Simulation summary

transition-state theory with Eckart tunneling on ωB97M-V//ωB97X-D3(BJ) predicts that the formation of SiF3SiF3 from SiF4 and SiF2 via gas-phase insertion (remark: this method missed its lab check on rates; may be far slower at low pressure) has a log₁₀[k∞(100 °C)/(cm³ molec⁻¹ s⁻¹)] of -25.9, a log₁₀[k∞(200 °C)/(cm³ molec⁻¹ s⁻¹)] of -23.3, a log₁₀[k∞(300 °C)/(cm³ molec⁻¹ s⁻¹)] of -21.6 and a log₁₀[k∞(400 °C)/(cm³ molec⁻¹ s⁻¹)] of -20.4.